## Sc2TaS5 (P-3, No. 147)
r2SCAN+rVV10 results
formation energy per atom: -1.8 eV per atom